r2SCAN meta-GGA predicts that W$_{2}$Si$_{3}$Ge (space group No. 38) (remark: doubtful: the cell and its end members may not have kept one structure) has an excess enthalpy over a mechanical mixture of Cmcm WSi$_{2}$ and Cmcm WGe$_{2}$ of 27.31 meV/atom.